Calculated properties

We ran SOGGA on Ag6CaGe2 (space group P4/mmm, #123) (-2% biaxial strain in the (001) plane) and found that its density of states within about 0.2 eV of the Fermi energy is 0.307 states/eV per atom and its mean in-plane stress (negative in compression) is -1.444 GPa.
We ran DFT-LDA on TiZrSiGe (space group Pmmm, #47) and found that its density of states within about 0.2 eV of the Fermi energy is 0.554 states/eV per atom and its avg. Fermi velocity v_F is 3.588 10⁵ m/s.